Crystal, Space group, Case, Functional, Remark, Result
B2 nickel monoaluminide, -, +3.6% axial strain in the [001] direction, DFT (PBE), -, lowest zone-centre optic mode frequency (negative when imaginary) 284.1 1/cm
yttrium aluminum nitride YAlN2, P3m1, "-2.4% biaxial strain in (0001), no Poisson relaxation", r2SCAN meta-GGA, -, calculated band-gap energy 2.4 eV
manganese cadmium chloride MnCdCl4, -, 2D slab, DFT (PBEsol), -, E_vac − E_CBM 4.4 eV
C1 Ge2 Sn3, Cm, -, r2SCAN meta-GGA, -, E_form 0.4 eV atom⁻¹
Ge1 Hf1 O3, Amm2, -, PW91, -, effective mass of electrons 0.58 m_0
Re2B, I4/mcm, -, DFT-LDA, -, "near-Fermi-level density of states (DOS, window half-width ≈ 0.2 eV) 0.420 states/eV per atom"
intermetallic MnCoNi2, Pmmm, (001)-plane biaxial strain: -2.4%, DFT (PBE), not the ground state, average volume per atom 11 Å3/atom
Ge2 Te5 V2, P-3m1, -, DFT (PBEsol), -, average volume per atom 25 Å3/atom
copper cadmium oxide Cu2CdO4, Fd-3m, -, DFT-LDA, -, crystallographic density D_x 6.595 g/cm³; average nearest-neighbor distance 1.992 angstrom; lattice parameter a 8.487 angstrom; min. NN distance for Cu 1.970 angstrom
intermetallic PdPt2Ni9, P4/mmm, -, DFT (PBE), -, crystallographic density D_x 11.65 g/cm³; average nearest-neighbor distance 2.579 angstrom; lattice parameter a 3.651 angstrom; unit-cell edge length c 10.96 angstrom; avg. NN distance at the Pd site (12 neighbors) 2.583 angstrom
As1 Li2 O6 Ta1, P4/m, cell parameters taken from Li2TaNbO6, MS2, doubtful, hole eff. mass (directional harmonic avg.) 1.854 m_0
Ge1 Si1, P3m1, +2% axial strain in the [0001] direction, PET-OMAD-S (machine-learned potential), -, lowest zone-centre optic mode frequency (negative when imaginary) 60.21 1/cm